Q: What does HSE give for Sr4CrFeO6 in C2/m?
A: The computed band gap is 1.8 eV.

Q: What does HSE give for Au1 Bi2 Cu1 O2 Se2 in P-4m2?
A: The computed band gap is 0.8 eV.

Task: estimate the DD-r²SCANH result for N6 O1 Sb4 in Pnnm.
Answer: computed band gap 3.2 eV

Task: estimate the GGA-PBEsol result for CrPt12Zn3 in P4/mmm (-1.5% biaxial strain in the (001) plane, other dimensions held).
Answer: computed band gap 0.0 eV